Computed values

compound & case & theory & remark & total-energy difference E$_{tot}$ − E$_{tot}$(AbbA BcA) [meV per unit cell] & distance from the top atomic plane of the lower layer to the bottom atomic plane of the upper layer [angstrom] & electrostatic potential step Δφ across the slab (vacuum above minus below) [mV] \\
\hline
bilayer of SnSSe (Se-Sn-S from the bottom) on GaSe with its upper layer shifted 5/6 of the cell's long diagonal from AbbA AbC stacking & sites lettered bottom to top, anions in capitals, strained to a common lattice, AbbA BcA at 1/3 & r2SCAN+rVV10 & not checked against measurements & 44.28 & 3.634 & -334.6 \\